Simulation summary

crystal & symmetry & theory & energy of mixing ΔE_mix (reference states: ZrBr2I2 and ZrCl2I2, both in space group C2/c) [meV/atom] & m_h* (harmonic average over directions) [m0] \\
\hline
Zr2BrCl3I4 & #1 & rev-vdW-DF2 & 0.719 & 0.666 \\